DFT results

MgAg$_{3}$Ga$_{3}$ (#166) by DFT-PBEsol -> lowest q = 0 optical phonon frequency ν$_{opt}$ (minus sign if imaginary) 35.81 cm⁻¹
Au$_{3}$Sn$_{2}$Sb$_{2}$ (#12) by DFT-r2SCAN -> lowest q = 0 optical phonon frequency ν$_{opt}$ (minus sign if imaginary) 32.62 cm⁻¹
Ta$_{4}$Nb$_{4}$Mo (#139) by DFT-PBEsol -> lowest q = 0 optical phonon frequency ν$_{opt}$ (minus sign if imaginary) 98.14 cm⁻¹
ScAu$_{3}$ (#59) by PET-OMat-S (machine-learned potential) -> lowest q = 0 optical phonon frequency ν$_{opt}$ (minus sign if imaginary) 51.69 cm⁻¹
MnPd$_{3}$Al$_{4}$ (#123) by DFT-PBEsol -> lowest q = 0 optical phonon frequency ν$_{opt}$ (minus sign if imaginary) 81.57 cm⁻¹
Pt$_{3}$Ni$_{4}$ (#160) by DFT-PBEsol -> lowest q = 0 optical phonon frequency ν$_{opt}$ (minus sign if imaginary) 43.58 cm⁻¹
Ti$_{4}$CoAg (#123) by MACE-MPA-0 (machine-learned potential) -> lowest q = 0 optical phonon frequency ν$_{opt}$ (minus sign if imaginary) 88.33 cm⁻¹
La$_{2}$FeCoO$_{6}$ (#148) by PET-OMat-S+D3(BJ) (machine-learned potential) -> lowest q = 0 optical phonon frequency ν$_{opt}$ (minus sign if imaginary) 66.07 cm⁻¹